First-principles data

## TaSc$_{3}$N$_{4}$ (Cmmm)
GGA-PBEsol results
cell volume per atom: 10.8 Å³ per atom